Computed values

| formula | space group | method | modulus of rigidity (Hill average) [GPa] | isotropic Young's modulus in the Voigt–Reuss–Hill (VRH) scheme [GPa] | elastic tensor component C11 [GPa] | elastic tensor component C12 [GPa] | elastic tensor component C13 [GPa] | elastic tensor component C33 [GPa] |
|---|---|---|---|---|---|---|---|---|
| yttrium zirconium arsenide (YZrAs) | P4/nmm, no. 129 | PET-MAD-S 1.6 (machine-learned potential) | 46.33 | 115.7 | 113.4 | 73.08 | 38.91 | 160.4 |
| Pd-Al compound Pd3Al | P4/mbm, no. 127 | SevenNet-l3i5 (machine-learned potential) | 51.92 | 140.5 | 245.2 | 94.10 | 138.5 | 204.8 |
| Ca-Ag-La compound Ca2Ag3La | P4/mmm, no. 123 | SevenNet-0 (machine-learned potential) | 13.94 | 37.44 | 54.40 | 31.66 | 31.76 | 59.04 |
| ordered CdS0.2Se0.6Te0.2 | R3m, no. 160 | PBEsol | 15.05 | 41.06 | 75.02 | 40.19 | 35.76 | 80.92 |